DFT results

At the MACE-MPA-0+D3(BJ) (machine-learned potential) level, ZnGeO3 in Amm2, orthorhombic shows a cell volume per atom of 14.6 Å^3/atom.
As measured, Mn3Ga (D0_22, I4/mmm) has an ordered moment of 3.29 μB (for Mn, 2b site, total magnitude, tilted 21 deg from c-axis, neutron diffraction). At the optB86b-vdW level, cubic Heusler Mn3Ga shows a near-Fermi-level density of states (DOS, window half-width ≈ 0.2 eV) of 1.135 states/eV per atom, a Fermi-surface average of vF of 1.495 10⁵ m/s and a largest local spin magnetic moment μ_spin of 2.613 μB.
According to r²SCAN, Cr4N in Cmmm, orthorhombic (at 7.5 GPa) has a theoretical bandgap energy of 0.00 eV.
According to PBEsol, Zn2InNO2 in Cmc2_1, orthorhombic (remark: without LO-TO splitting) has a maximum zone-center phonon frequency (no LO-TO splitting) of 589 cm⁻¹.
At the MACE-MPA-0 (machine-learned potential) level, Ag2Cu2Sn in I4mm shows a shear modulus (VRH average) of 13.03 GPa, an E_VRH of 37.09 GPa, a single-crystal elastic constant C11 of 89.73 GPa, a single-crystal elastic constant C12 of 85.57 GPa, a single-crystal elastic constant C13 of 75.24 GPa and a single-crystal elastic constant C33 of 80.76 GPa.
At the SevenNet-l3i5 (machine-learned potential) level, GdGeO in C2/m shows a ΔHf of -2.22 eV/atom.
According to r2SCAN+D4, Cs2GaCl5 in I4mm (on the lattice of Cs2InCl5) has a static dielectric constant of 5.4.
According to r²SCAN, KScTe2 in R-3m, rhombohedral has a static dielectric constant of 14.1.